DFT results

According to WC, the (010) surface of monoclinic CuLaSrTe3 [P2_1/m] (4.4 Å thick layer) has an E_vac − E_VBM of 5.00 eV.
At the HSE03 level, the (110) surface of Hf3MnIr2 [P4/mmm] (9.2 Å film) shows a calculated band-gap energy of 0.00 eV.
At the DFT (r2SCAN) level, monoclinic Al2Ga2NP3 [Cm] shows a direction-averaged hole mass mh (harmonic mean) of 0.290 m_e.
According to GW (G0W0 from HSE06), neutral Zn on the Te site (site 3 of 4) in triclinic Zn2Cd5Se3Te4 [P1] (28-atom host supercell) (remark: doubtful) has a calculated widest gap in the density of states around EF of 1.113 eV and a calculated energy separation between the highest filled and lowest empty states of 1.113 eV.
At the hybrid DFT (HSE06) level, tetragonal CuFeHf2 [P4/mmm] shows a density of states N(E) averaged over approximately EF ± 0.2 eV of 0.551 states/eV per atom, an electron spin polarization in an energy window around EF of -21.03 % and a largest local spin magnetic moment μ_spin of 1.893 Bohr magnetons.
At the PET-OMat-S (machine-learned potential) level, the (101) surface of tetragonal AlNiHf4 [P4/mcc] (8.1 Å thick layer) shows a surface energy of 1.72 J/m².
According to DFT (LDA), a Se substitutional on Te (next to 3 Pb and 3 Sn) in rhombohedral SnPb3Te4 [R-3m] (1 out of 16) (remark: doubtful: it includes the strain energy of another functional's geometry) has a substitution energy E_sub of -0.20 eV.
According to WC, a Te substitutional on Se (next to 2 Pt and 1 Zr) in monoclinic PtZr2HfSe8 [P2/m] (1 out of 16) has a calculated widest gap in the density of states around EF of 0.442 eV and a calculated energy separation between the highest filled and lowest empty states of 0.442 eV.
According to DFT-PBEsol, the (11-20) surface of rhombohedral Co3Fe3Mn [R3m] (6.1 Å thick layer) (remark: doubtful) has a surface energy of 3.03 J/m².
According to r²SCAN+D3(BJ), monoclinic TiZrHf2Se8 [C2/m] (remark: doubtful) has an electron effective mass of 0.53 m_e.
At the DFT (r2SCAN) level, the (001) surface of orthorhombic NiRh2 [Pmmn] (15.5 Å thick layer) shows a surface energy of 2.42 J/m².
According to hybrid DFT (HSE06), a Pb substitutional on Al in tetragonal AlAuTi [I4mm] (1 out of 9) has a density of states N(E) averaged over approximately EF ± 0.4 eV of 0.381 states/eV per atom.
According to DFT (r2SCAN), the (10-10) surface of rhombohedral AuNiPd2 [R-3m] (4.0 Å thick layer) has a net magnetic moment μ of 0.43 μ_B/atom.
At the PBEsol+DMFT level, neutral Ni on the Bi site in monoclinic Bi2PtNiO8 [P2/m] (24-atom host supercell) shows a max. long-lived d moment (PM state) of 1.567 Bohr magnetons and a largest instantaneous d-shell magnetic moment of 1.728 Bohr magnetons.
At the r²SCAN+rVV10 level, an Au substitutional on Ni (10-fold site) in orthorhombic Ni3CoGeSi3 [Pmm2] (1 out of 12) shows a substitution energy E_sub of 1.75 eV.
At the DFT-PBEsol level, a Mo substitutional on Fe in orthorhombic Al3FeSi2 [Pbcn] (1 out of 4) shows a substitution energy E_sub of 1.45 eV.
According to DFT-PBEsol, the (100) surface of tetragonal CeKSe4 [P4/nbm] (6.3 Å thick layer) has an average distance from each atom to its closest neighbor of 2.658 Å, a separation of the film's two opposite outermost atomic planes of 4.986 Å and a shortest interatomic distance of 2.430 Å.
According to PET-OMat-S (machine-learned potential), an Ir substitutional on Pt (site 1 of 3) in monoclinic Pt2BaP3 [P2_1/c] (1 out of 8) has a substitution energy E_sub of 0.48 eV.
According to hybrid DFT (HSE06), a (010) film of InPd4Sb3 (about 11 Å thick (on the ordered crystal's own axes), with P for the outermost Sb) has a vacuum work function of 4.97 eV.
At the OFR2 level, the (100) surface of orthorhombic ordered Hf0.5Zr0.5Zn2 [Immm] (4.3 Å thick layer) shows a vacuum work function of 4.18 eV.
According to HSEsol, a Sb substitutional on Ir in L10 IrV [P4/mmm] (1 out of 16) has a density of states N(E) averaged over approximately EF ± 0.4 eV of 0.569 states/eV per atom.
At the PET-OMat-S (machine-learned potential) level, monoclinic NiPd2Pt2Fe4 [C2/m] shows a Hill-averaged shear modulus GH of 56.50 GPa, a Hill Young's modulus EH of 152.9 GPa, a Poisson's ratio νH in the Hill approximation of 0.353, an isotropic aggregate VP of 4.549 km/s, a shear sound speed (polycrystalline) of 2.168 km/s and a Debye temperature from elastic constants of 304.3 K.
At the AM05 level, trigonal GaIn2Mg7 [P3m1] shows a density of states N(E) averaged over approximately EF ± 0.4 eV of 0.362 states/eV per atom.
According to DFT (LDA), the (100) surface of monoclinic Au2Pd6Pt [C2/m] (8.3 Å thick layer) (remark: doubtful: it includes the strain energy of another functional's geometry) has a surface energy of 2.19 J/m².